Formula  Symmetry  System  Functional  Result  experiment
Zr₃HfCN₃  Pm-3m  neutral N-on-C antisite defect, supercell size: 32 atoms  optPBE-vdW  DOS within ~0.4 eV of E_F 0.319 states/eV per atom  -
CuCo₂Hf₃  P4/mmm  Pd substitutional on Cu, substitution level 1/4  r²SCAN  unit-cell parameter a 3.191 angstrom; c lattice constant 9.629 angstrom; average distance from the dopant site to its 8 nearest neighbors 2.829 angstrom; change in cell volume per atom 3.640 %  -
Pb2MgCdSn2Se6  C2  -  HSE  E_f -0.6 eV/atom  -
SrYO2I  I4mm  -  MACE-MPA-0+D3(BJ) (machine-learned potential)  atomic volume 22 A^3/atom  -
PtKO₆I  P312  -  GGA-PBEsol  stiffness matrix element C33 46.41 GPa; stiffness matrix element C44 14.66 GPa; VRH Poisson's ratio 0.295; longitudinal sound velocity v_l (polycrystalline) 4.139 km s⁻¹; transverse elastic wave velocity in the polycrystal 2.232 km s⁻¹; elastic-constant Debye temperature T_D 297.1 K  -
CuKFCl₂  I4/mcm  -  r²SCAN  unit-cell parameter a 7.147 angstrom; c lattice constant 7.761 angstrom; D_calc 3.226 g/cm³; mean distance to the closest neighbouring atom 2.316 angstrom; smallest interatomic separation 1.940 angstrom  -
fluorite-type PtAl2  Fm-3m  -  BEEF-vdW  calculated energy gap 0.0 eV  band gap 0 eV (a metal, no gap)
Cu₄ScP₂  -  (11-20)-oriented slab, around 8 Å in thickness, indices relative to the ordered structure's axes, outermost Cu exchanged for Co  GGA-PBEsol  mean distance to the closest neighbouring atom 2.315 angstrom; height difference Δz between the highest and lowest atoms 5.923 angstrom; distance from a substituted site to the nearest host atom in the film 2.232 angstrom  -
ZnSrSbF  P4/nmm  neutral O interstitial, supercell size: 32 atoms  r²SCAN  largest displacement of a host atom 0.443 angstrom  -
ordered InP₀.₆Sb₀.₄  C2  (100)-oriented surface, 14.5 Å thick layer  r2SCAN+D3(BJ)  ionization potential (IP) 4.5 eV  -
Cu₅AgPd₂  I4/mmm  Au substitutional on Cu (next to 2 Ag, 6 Cu and 4 Pd), substitution level 1/20  GGA-PBEsol  substitutional energy 0.1 eV  -
Pb₇Se₅Te₂  C2/m  Bi substitutional on Pb (site 1 of 4), substitution level 1/21  BEEF-vdW  calculated largest eigenvalue gap in the neighborhood of the Fermi level 0.340 eV; calculated energy gap between occupied and unoccupied states 0.000 eV  -